Simulation summary

crystal & symmetry & system & functional & remark & result \\
\hline
Li atom dissolved interstitially in amorphous SiBCN with 8% H content & - & q = +1 e, averaged over the simulation cells & DFT-r2SCAN & the glass is a bond-switching model; the guest binds to a flaw of the glass in some cells & Bader charge on the lithium (Li) atom before migration 0.91 e; M$_{tot}$ (initial state of migration) 0 μ_B; shortest interatomic distance to Li in the initial state of migration 2.06 Å; E$_{strain}$ of the glass (initial state of migration) -0.23 eV \\
amorphous form of InGaZnO$_{4}$ & - & O atom (bonded to 3 In and 1 Zn at 2.02 to 2.34 Å), defect-free, melt-quenched sample 8 & r2SCAN with semicore states & such values missed their lab check; a learned potential made the glass & NQCC C_Q for ¹⁷O -1.89 MHz \\
gaseous InF2Br & - & - & rev-vdW-DF2//r2SCAN+rVV10 & only r2SCAN+rVV10 has a lab check's verdict & ΔE for 2 monomers → dimer, per dimer -1.79 eV \\
GaAs & F-43m & under uniaxial compression along [110], all other stress components relaxed & DFT-r2SCAN & past the first instability in r2SCAN & stiffness of the softest long-wavelength acoustic mode at 16% compressive strain -1.7 GPa \\
a shorted capacitor of tetragonal (P4mm) KNbO3 (001) between TiC(001) electrodes & - & 16 cation planes thick, ending in NbO2 below and KO above, rock-salt TiC strained to fit the film, abrupt single-domain model, polarized away from the top interface & PBEsol on r2SCAN+rVV10 geometries & the same calculation in HSE06 missed its lab check; the electrode is strained by up to 8.1%; sensitive to the k-mesh; carriers spilled into the film in r2SCAN+rVV10, so barriers and fields reflect a pinned band edge, not the interface & Φ$_{n}$ (P pointing away from the interface) 0.07 eV; electron barrier height for polarization directed toward the interface -0.46 eV; hole injection barrier at the electrode from which the polarization points away 1.46 eV; hole barrier height for polarization directed toward the interface 2.00 eV \\
Os & P6$_{3}$/mmc & γ-line for a rigid shift of 1/3[1-100] on the (0001) plane, ε$_{∥}$ = −2% (biaxial, in-plane, tension positive) & LDA on r2SCAN geometries & not checked against measurements & unstable stacking-fault energy, relaxed only along the normal 1334 mJ/m²; GSFE at full slip (normal relaxation only) 708 mJ/m² \\
HfO$_{2}$(-111) (monoclinic, fluorinated, 18.3 F/nm²) & - & one impact of a neutral 15 eV Ar atom, incident along the normal, aimed at a point 0.1 Å from the highest Hf atom, on a line that passes 0.54 Å from F 1.8 Å above the top and 0.10 Å from Hf at the top, slab at 0 K & DFT-r2SCAN & not checked against measurements; one trajectory, not a mean & net impact-induced energy change after slab relaxation, counting departed species at rest and taking the unimpacted slab plus free projectile as zero 1.23 eV \\
amorphous In-Ga-Zn oxide (In:Ga:Zn = 4:2:3) & - & O atom (bonded to 1 Ga and 3 Zn; 3.29 Å from the defect) at an O vacancy holding two H (charge +2; as one H on metal and a hydroxyl; the missing O was bonded to 3 In; nearest metals In at 2.1 Å, In at 2.5 Å, Zn at 2.8 Å, In at 2.9 Å and Zn at 3.4 Å) & DFT-r2SCAN & such values missed their lab check; a learned potential made the glass & NQCC C_Q for ¹⁷O -3.75 MHz; EFG tensor asymmetry 0.60 \\
gas-phase reaction Al(CH3CH(CH2)CH3)2(CH3O) → Al(CH3CH(CH2)CH3)(CH3O)(CH3) + CH3CHCH2 & - & - & CCSD(T)//PBE0-D3(BJ) & the same calculation in ωB97M-V missed its lab check & reaction enthalpy at 298 K 74.5 kJ/mol \\
LaCoAl$_{4}$ & Pmma & r2SCAN-optimized geometry with lattice parameters b < c < a & LAK & - & ρ₀λ product along a (constant mean free path approximation) 68.3 ×10⁻¹⁶ Ω m²; ρλ along the b axis at constant λ 91.1 ×10⁻¹⁶ Ω m²; c-axis ρ₀λ figure of merit in the constant-mean-free-path approximation 62.4 ×10⁻¹⁶ Ω m²; ρ×λ figure of merit (constant mean free path, from the isotropic average of the conductivity tensor) 72.0 ×10⁻¹⁶ Ω m² \\
aqueous cleavage of the Si-O bond of SiH2(SiH3)-OH (a cluster model of silicon) by HF with H3O⁺ & - & associative reaction path, 1 M etchant as a preformed complex, 3 added explicit waters & ωB97M-V/SMD//B3LYP-D4 & this method missed its lab check; no saddle was found, so a constrained structure stands in for it & electronic energy of the silicon–oxygen bond cleavage transition state (TS2) referenced to the infinitely separated reactants -43.3 kJ/mol \\
an extra Al atom in borophosphosilicate glass with three B and two P to 14 Si & - & charge +2, mean over cells' lowest sites & DFT-r2SCAN & this method missed its lab check; the glass is a bond-switching model; an electronic state is unsure; charge or spin leaves the guest in some cells & nearest-neighbour distance from Al 1.69 Å \\
Ge3≡Ge• dangling bond near the GeO$_{2}$/Ge(111) interface & - & 1.0 angstroms inside the germanium from interface 1 & DFT-HSE06 & one site in one model; shallow levels aren't counted & equilibrium trap charge state with E$_{F}$ at E$_{v}$ of Ge 0.00 e; stable charge state at the Ge CBM -1 e \\
amorphous In-Zn oxide (In:Zn = 2:1) & - & O atom (bonded to 1 In and 3 Zn; 3.34 Å from the defect) at an O vacancy holding one H (charge -1; as H on metal; the missing O was bonded to 3 In and 1 Zn; nearest metals Zn at 1.8 Å, In at 1.8 Å, In at 2.2 Å, Zn at 2.9 Å and In at 3.2 Å) & LAK on r2SCAN geometries & such values missed their lab check; a learned potential made the glass; it may ionize in a larger cell; metals trap two of the electrons, and in HSE06 such forms are almost never as stable as charge +1 & NQCC C_Q for ¹⁷O 1.33 MHz \\
bulk ZrF4 & C2/c & etch reaction ZrF4(s) + 2 pyridine(g) → ZrF4(py)2(g) (py = pyridine) & RPBE//r2SCAN+rVV10 & only r2SCAN+rVV10 has a lab check's verdict & ΔE$_{rxn}$ per atom removed (overall reaction) -0.70 eV \\
TS1 for Si–O bond cleavage in Si(OH)$_{3}$-OSi(OH)$_{3}$ (SiO$_{2}$ cluster model) by aqueous OH⁻ & - & 6 further explicit waters, etchant at 1 mol/L, associative path; at this point: Si-O forms & ωB97M-V/SMD//B3LYP-D4 & - & WBI(Si–O_leaving) 0.73; intrinsic atomic orbital partial charge on the central silicon atom 1.89 e; IAO-derived partial atomic charge on the O being displaced -1.03 e; Wiberg bond order of the Si–O bond being formed 0.24 \\
SiI$_{3}$ adsorbate on the Si/Ti-terminated Ti$_{5}$Si$_{3}$(0001) facet & - & - & rev-vdW-DF2 & the program warned about an electronic state; some starts fell apart, so it may be short-lived & d$_{min}$(I–Ti), adsorbate I to surface Ti 2.93 Å; d$_{min}$(Si–Ti), adsorbate Si to surface Ti 2.60 Å; adsorbate I–Si bond length 2.59 Å \\
diffusion of the Ge interstitial or interstitialcy along the Σ7 (321)[-111] symmetric tilt grain boundary in diamond-cubic Si & - & charge 0 & DD-PBE0 & not checked against measurements & segregation energy with respect to the identical defect in bulk silicon (negative = favourable) -2.47 eV \\
an isolated pair of neutral Ne and S atoms & - & lowest electronic state found, head-on collision, by centre-of-mass energy & scalar-relativistic PBE0 & not checked against measurements & distance of closest approach at 1000 eV 0.358 Å; distance of closest approach at 3000 eV 0.220 Å \\
LaOs$_{2}$Si$_{2}$ & I4/mmm & - & r2SCAN + Boltzmann transport & this method missed its lab check & electrical resistivity due to phonon scattering at 295 K, current along a 27.0 uOhm cm; electron-phonon resistivity at 295 K along [001] 11.2 uOhm cm; direction-averaged phonon-limited resistivity at 295 K 18.4 uOhm cm \\
amorphous SiO2 with 4.1 OH per nm² & - & reaction O-H* + MoCl5 → O-MoCl4* + HCl at a full inhibitor layer of butanoic acid (bound by nPrCOOH + OH* → C4H7O2* + H2O; 3.4 per nm²), 1.45 nm² cell & optB88-vdW//r2SCAN+rVV10 & not checked against measurements; one patch of a glass that a learned potential made; the slab has a lower form & energy change of reaction from isolated reactants to adsorbed products 0.93 eV \\
thermal AB-cycle ALD of NbSi$_{2}$ (A = NbF$_{5}$, B = SiH$_{4}$) on Si-terminated NbSi$_{2}$(10-12) & - & doses: 10 Pa for 2 s then 100 Pa for 10 s, with 5 s purges & a mean-field microkinetic model on optB88-vdW//rev-vdW-DF2 (worse than guessing on published processes) & this model missed its lab check; saturation is unsure, as dense layers rebuild the surface; self-limited growth; the amount may depend on the film's assumed reach & net areal density of Nb atoms added per cycle at 100 °C 6.3 atoms/nm²; net areal density of Si atoms added per cycle at 100 °C 12 atoms/nm²; net areal density of Nb atoms added per cycle at 200 °C 13 atoms/nm²; net areal density of Si atoms added per cycle at 200 °C 26 atoms/nm²; net areal density of Nb atoms added per cycle at 300 °C 14 atoms/nm²; net areal density of Si atoms added per cycle at 300 °C 28 atoms/nm² \\
bare W(110) & - & reaction HfCp(NMe2)3 → C11H22HfN3* + H* (by C-H scission; HfCp(NMe2)3 = (cyclopentadienyl)tris(dimethylamido)hafnium) at a full inhibitor layer of ethanethiol (bound by EtSH → C2H5S* + ½ H2; 6.1 per nm²), less one molecule per cell,, 1.48 nm² cell, gas at 10 Pa & transition-state theory on r2SCAN+rVV10 & not checked against measurements; with estimated vibrations & Arrhenius activation energy at 250 °C, relative to the adsorbed state 0.68 eV; lg(A/s⁻¹) for the forward reaction of the adsorbed reactant, T = 250 °C 8.2; common logarithm of the forward reaction rate coefficient (per second, from the adsorbed state) at 250 °C 1.6; lg of the reactive collision probability at the surface at 250 °C -12.7 \\
single Ru atom adsorbed on a pseudomorphic Cu single layer on Ru(0001) & - & - & r2SCAN+rVV10 & the adatom is metastable, as it's lower once it enters or rearranges the surface; it's partly embedded in the top layer; the added element's arrangement is assumed & exchange-reaction energy with a surface atom -1.152 eV \\
free pair of neutral silicon and molybdenum atoms & - & lowest-energy state found, zero impact parameter, as a function of c.m. collision energy & scalar-relativistic ωB97M-V & not checked against measurements & distance of closest approach at 1000 eV 0.520 Å; distance of closest approach at 3000 eV 0.3488 Å \\
the aqueous cleavage of the B-O bond of B(OH)2-OSi(OH)3 (a cluster model of borosilicate glass) by HF with acetic acid & - & 3 further explicit waters, etchant at 1 mol/L, its parts already together, associative path & LC-ωPBE-D3(BJ)/SMD//B3LYP-D4 & this method missed its lab check & ΔG‡ at 25 °C (maximum rise in G from the reactants or any prior minimum) 43.1 kJ/mol; log10 of the per-bond transition state theory rate in s⁻¹ at 25 °C with 1 M preformed etchant complex 5.2 \\
amorphous InGaZnO_x (In/Ga/Zn molar ratio 2/2/1) & - & O atom (bonded to 2 In and 1 Ga at 1.87 to 2.09 Å), defect-free, melt-quenched sample 6 & LAK on r2SCAN geometries & such values missed their lab check; a learned potential made the glass & NQCC C_Q for ¹⁷O 3.40 MHz \\
amorphous InGaZnO_x (In/Ga/Zn molar ratio 1/1/4) & - & Zn atom (bonded to 4 O; 3.16 Å from the defect) at an O vacancy holding one H (charge +1; as H on metal; the missing O was bonded to 1 Ga and 3 Zn; nearest metals Ga at 1.7 Å, Zn at 1.9 Å, Zn at 2.5 Å, Zn at 2.6 Å and Zn at 3.2 Å) & HSE06 on r2SCAN geometries & such values missed their lab check; a learned potential made the glass; includes a lasting rearrangement of the glass & ⁶⁷Zn quadrupole coupling C_Q (eQV_zz/h) 48.1 MHz \\
sinoite (Si$_{2}$N$_{2}$O) & - & N$_{O}$-O$_{N}$ associate, charge -2, C1 symmetry, atom: the defect's O, with 2 Si as neighbours & DFT-r2SCAN & the structure may be metastable in r2SCAN & Si–O–Si bond angle 95 ° \\
amorphous In-Zn oxide (In:Zn = 1:1) & - & O atom (bonded to 3 In and 1 Zn; 3.29 Å from the defect) at interstitial H (charge -1; as a hydroxyl; nearest metals Zn at 2.4 Å, Zn at 2.6 Å, Zn at 2.7 Å, Zn at 2.7 Å and Zn at 2.9 Å) & HSE06 on r2SCAN geometries & such values missed their lab check; a learned potential made the glass; it may ionize in a larger cell; metals trap two of the electrons, and in HSE06 such forms are almost never as stable as charge +1; includes a lasting rearrangement of the glass & NQCC C_Q for ¹⁷O 2.08 MHz \\
reaction C2H4* → 2 CH2* on N-terminated ε-TaN(10-11) & - & - & r2SCAN+rVV10//rev-vdW-DF2 & the same calculation in rev-vdW-DF2 missed its lab check & E$_{TS}$ − E$_{IS}$, with the adsorbed reactant as initial state 1.68 eV; apparent activation barrier, referenced to the gas-phase reactant -0.68 eV \\
gaseous c-C5F8 & - & name: octafluorocyclopentene & ωB97M-V//ωB97X-D3(BJ) & - & C 2p contribution to the orbital from which the electron is removed in vertical ionisation 60 %; F 2p contribution to the orbital from which the electron is removed in vertical ionisation 33 %; fraction of the orbital vacated by vertical ionization not spanned by the occupied free-atom shells 7 %; r$_{rms}$ of the orbital vacated on vertical ionisation 1.5 Å \\